Calculated properties

Cs3K2AgSb2 (space group R-3m) was studied in LDA (remark: without LO-TO splitting), where its top optical phonon equals 192 cm⁻¹.

Within Stillinger-Weber (force field), Cd4SSeTe2 (space group P3m1) (remark: without LO-TO splitting) is found to have a top optical phonon of 342 cm⁻¹.